DFT results

LiDyW₂O₈ (lithium dysprosium double tungstate) [P2/c] was studied in HSE06, of the electrons alone, at long wavelengths, where its birefringence Δn equals 0.077 and its index of refraction (n) equals 1.952.
Within strained cells' stresses (r²SCAN+rVV10), Be1 Cd3 S4 [I-42m] is found to have a longitudinal elastic constant supplied to AMSET of 103 GPa.